Calculated properties

compound & space group & case & method & result \\
\hline
ZrTaGe2 & Pmm2, no. 25 & - & DFT (PBEsol) & density of electronic states g(E) within roughly 0.2 eV on either side of the Fermi level 0.473 states/eV per atom; average vF 5.643 10⁵ m/s \\
SnZnO2 & P4mm & at 3 GPa & rVV10 & hole effective mass (harmonic mean over directions) 0.710 m_0 \\